Computed values

crystal & symmetry & system & method & remark & result \\
\hline
rutile TiO₂ & P4₂/mnm & Cu_Ti defect, charge -2, spin 1/2, about C2h symmetry, nucleus: Cu with 6 O at 1.97 to 2.10 Å, part of the defect and with the most spin & PBEsol on HSE06 geometries & transition-metal guests' couplings missed their lab check; the orbital term is left out, and may be large & axial ⁶³Cu hyperfine coupling b (A∥ = a + 2b) 193 MHz \\
substitutional C at a lattice site 0.7 Å below the stepped Ir(211) surface & - & C relaxes off the site & RPBE on rescaled rev-vdW-DF2 geometries & the same calculation in rev-vdW-DF2 missed its lab check on pure metals; metastable, as a structure with a displaced host atom lies over 1 eV lower & substitution energy (C taken from gaseous CH4 minus 2 H2, Ir returned to solid Ir) 3.56 eV; segregation energy (from the like site 4.6 Å deep, negative if this site is favored) -0.76 eV \\
transition state of the gas-phase ligand exchange TiF4 + SiH3N(CH3)2 → Ti(N(CH3)2)F3 + SiH3F & - & singlet path & ωB97X-D3(BJ) & - & Ti-F distance (breaking bond) 2.09 Å; Ti-F Mayer bond order (breaking bond) 0.34; Si-N distance (breaking bond) 2.03 Å; Si-N Mayer bond order (breaking bond) 0.56; Ti-N distance (forming bond) 2.00 Å; Ti-N Mayer bond order (forming bond) 0.74 \\
the aqueous equilibrium C2H6O2 ⇌ C2H5O2⁻ + H⁺ & - & ligand, in any protonation state: ethylene glycol & PBE0-D3(BJ)/SMD//B3LYP-D4 with no outer waters and a literature proton hydration energy & the same calculation in ωB97M-V/SMD missed its lab check; the method's mean absolute error on like measurements is 3.8 log units & pKa at 25 °C 24.5 \\